B3PW91 predicts that BaTi2O5 (space group Pnma) (-0.75% biaxial strain in the (100) plane) has a calculated smallest direct gap of 4.947 eV.